DFT results

Formula & Space group & Theory & Remark & Result \\
\hline
P63/mmc Pr(0001) on R-3c AlF3(10-11) & - & r2SCAN+rVV10 & - & shortest distance across 2.40 Å; interface dipole -2.32 eV \\
CsCl-type PrCd(100) on rhombohedral CdCl$_2$(0001) & - & r2SCAN+rVV10 & this method failed a lab check: work of separation & work of separation 1.60 J/m² \\
Pm-3m BaZrO3(110) on F-43m BAs(110) & - & r2SCAN+rVV10 with HSE06 band edges & - & valence offset (film less substrate) -4.19 eV; conduction offset (film less substrate) -1.27 eV \\
monolayer ZrSe2 on As(01-12) & - & r2SCAN+rVV10 with HSE06 band edges & this method failed a lab check: a barrier's change between two contacts, against spectra & electron barrier 0.236 eV; hole barrier 0.806 eV \\
CuZn(110) deposited on ZnO(10$\bar{1}$0) (wurtzite type) & - & r2SCAN+rVV10 with HSE06 band edges & - & electron barrier 0.324 eV \\
hexagonal MoS$_2$(0001) on rhombohedral MgPdF$_6$(0001), coincidence cell 2 & - & r2SCAN+rVV10 & - & work of separation 0.413 J/m²; shortest distance across 2.88 Å; interface dipole -2.72 eV \\
monoclinic ZrSe$_3$(001) on orthorhombic Si$_2$N$_2$O(100), coincidence cell 2 & - & r2SCAN+rVV10 & - & shortest distance across 2.31 Å \\
tetragonal Ba$_2$CaWO$_6$(112)/cubic GaAs(110) & - & r2SCAN+rVV10 with HSE06 band edges & - & valence offset (film less substrate) -3.01 eV; conduction offset (film less substrate) -0.0671 eV \\
P-1 CaGe2O5(010) on Fd-3m Si(100) & - & r2SCAN+rVV10 & - & shortest distance across 1.65 Å; interface dipole -0.327 eV \\
(110) Ti$_2$GaGe$_3$ surface & Amm2 & r²SCAN & - & surface energy 1.4 J/m2 \\
γ′-Cu$_3$Al(021) on hexagonal SrIn$_2$P$_2$(0001) & - & r2SCAN+rVV10 & - & shortest distance across 2.56 Å; interface dipole 0.279 eV \\
interface between HfNi and a-SiO$_2$ & - & r²SCAN & a learned potential made the glass & effective work function 3.76 eV; work function of the parted electrode 3.69 eV; unrelaxed work of separation 2.23 J/m² \\
cubic TiN(100) on cubic ScNiSb(100) & - & r2SCAN+rVV10 & - & shortest distance across 1.82 Å; interface dipole -0.781 eV \\
SnO/HfNCl heterobilayer & - & r2SCAN+rVV10 & - & binding energy 10.3 meV/Å²; spacing 3.89 Å; interface dipole 0.0574 eV \\
BaTiOF4 & Pbcm & r²SCAN & - & density 4.70 g/cm³; energy above competing phases -25 meV/atom; cohesive energy 5.76 eV/atom \\
Pnma CaZrO3(100) on Cmcm InBr(110) & - & r2SCAN+rVV10 & - & work of separation 0.842 J/m²; shortest distance across 2.20 Å; interface dipole -1.08 eV \\
P3121 GeO2(10-10) on P31c Si3N4(10-10) & - & r2SCAN+rVV10 with HSE06 band edges & - & valence offset (film less substrate) -1.79 eV; conduction offset (film less substrate) -2.51 eV \\
interface between LaPt and a-HfSiO$_4$ & - & r²SCAN & a learned potential made the glass; this method failed a lab check: effective work function on HfO₂ & effective work function 3.87 eV \\
Fm-3m CdF2(111) on P42/mnm TiO2(110), fit 2 & - & r2SCAN+rVV10 & - & work of separation 1.07 J/m²; shortest distance across 1.97 Å; interface dipole -0.0195 eV \\
hexagonal Ho(10$\bar{1}$0)/hexagonal Al$_5$C$_3$N(0001) interface & - & r2SCAN+rVV10 with HSE06 band edges & this method failed a lab check: a barrier's change between two metals on one substrate; 4f levels left out & electron barrier 0.404 eV; hole barrier 1.90 eV \\
hexagonal Zn(0001) on MoSi2-type TaNi$_2$(110) & - & r2SCAN+rVV10 & - & work of separation 2.98 J/m²; shortest distance across 2.56 Å; contact potential -0.821 eV \\
P-3m1 Sb2Te(0001) on P-4m2 Ga2AsP(100) [zincblende (110)], fit 2 & - & r2SCAN+rVV10 & - & shortest distance across 2.82 Å; interface dipole -0.380 eV \\
rock-salt InTe(111)/hexagonal SrAgP(0001) interface & - & r2SCAN+rVV10 with HSE06 band edges & this method failed a lab check: a barrier's change between two metals on one substrate & electron barrier 1.05 eV; hole barrier -0.112 eV \\
In0.5Ga0.5Sb/In0.125Al0.875Sb on GaSb(001) & - & HSE06+SOC & - & electron barrier from the first layer into the second 0.547 eV; hole barrier from the first layer into the second 0.476 eV; calculated first layer's gap 0.328 eV; calculated second layer's gap 1.35 eV \\